DFT results

According to PBEsol, random substitution of silicon by fluorine in orthorhombic TiSi₂ (titanium silicide) (Fddd) (Si-site fraction 18%, overall site fraction 11.9/100) (remark: the lattice partly rebuilt itself on relaxing) has a typical F–F nearest-neighbor distance of 2.48 Å, a typical shortest F–Ti distance for each F atom of 2.01 Å, a typical shortest F–Si distance for each F atom of 2.66 Å, a typical Ti–Ti nearest-neighbor distance of 3.05 Å, a typical shortest Ti–Si distance for each Ti atom of 2.54 Å and a typical Si–Si nearest-neighbor distance of 2.47 Å.